DFT results

r²SCAN predicts that a neutral Cu-site vacancy in HoCuSb2 (P4/nmm) (Cu-rich) has a defect formation energy of 0.16 eV.
r²SCAN predicts that the (100) surface of HfTaC2 (P4/mmm) (ending in half a plane of TaC over HfC) has an outward shift δz of outer Ta atoms with respect to mid-slab of -0.33 Å and an outward shift δz of outer C atoms with respect to mid-slab of -0.07 Å.
r²SCAN predicts that ordered Ta0.5Nb2.5C2(100) (C2/m) (Nb2C-terminated, with TaNbC2 beneath) has a surface energy σ of 2.35 J m-2.
r²SCAN with HSE06 band edges predicts that F substituting for O in Ba2CaPd3O6 (Fmmm) (site 32p at 0.19 0.12 0.4) (remark: further charges may be stable) has an E_ZPL (electron capture, initial charge +1) of 1.68 eV, a reorganization energy for electron capture by the q = +1 defect of 0.95 eV, a mean phonon energy of the q → q − 1 electron-capture transition with q = +1 of 43 meV, a lower-bound estimate of the Huang–Rhys parameter S for electron trapping in charge state +1 of 22.3, a classical NMP barrier (e⁻ capture, initial charge state +1) of 0.14 eV and a PL band maximum ħω_max for radiative capture of a CBM electron in charge state +1 of 0.73 eV.